Computed values

CaY3Si8 (P-4m2)
functional: r2SCAN meta-GGA
net magnetic moment: 0.0 μB per atom

Al1 O1 Sc2 (No. 194)
functional: r2SCAN meta-GGA
net magnetic moment: 0.0 μB per atom